(010)-oriented RbHgF<sub>2</sub>Br surface (space group P2<sub>1</sub>/m), thickness t = 9.7 Å | DFT-PBEsol | electron affinity 3.74 eV
Y<sub>3</sub>Rh<sub>9</sub>Sn<sub>3</sub>Si<sub>2</sub> (space group P-62m), lutetium replacing yttrium, 1 out of 6 | MS-B86bl (remark: doubtful: it includes the strain energy of another functional's geometry) | substitution energy -0.01 eV